Calculated properties

## theta-alumina, complex of a hafnium atom occupying an aluminum lattice site and a nitrogen atom occupying an oxygen lattice site, charge -1, spin 1/2, on the Al site with 6 O at a mean 1.93 Å and the O site with 4 Al at a mean 1.93 Å, about Cs symmetry, nucleus: Hf with 1 N at 2.02 Å and 5 O at 2.04 to 2.29 Å, part of the defect and with the most spin
r²SCAN on HSE06 geometries results
remark: hardly checked against measurements for such a metal; the orbital term is left out, and may be large; the isotropic part lacks core polarization
A_iso(¹⁷⁷Hf): 200 MHz
dipolar ¹⁷⁷Hf hyperfine coupling constant T (A∥ = a_iso + 2T): 7.96 MHz

## the reaction Ti(CH3)2Cp2* → Ti(cyclo[CCHCHCHCH])(CH3)2(Cp)* + H* on Si-terminated C54-TiSi2(111) precovered with 13.2 H per nm², 1.82 nm² cell
harmonic transition-state theory on rev-vdW-DF2 results
remark: this method missed its lab check on clean surfaces' barriers; the surface itself rearranges; the layer rearranges into a lower form than its reference; the layer has a lower arrangement that the search missed; counts from the reactant's rearranged layer; the top may be too high, as its layer is in a higher form than the reactant's; the search may have missed a lower arrangement of the layer; may include a further rebuilding of the surface; may be too fast, as any rise to the separated fragments isn't counted
200 °C forward rate constant, log10(k/s⁻¹): -3.8
300 °C forward rate constant, log10(k/s⁻¹): -1.1
400 °C forward rate constant, log10(k/s⁻¹): 0.9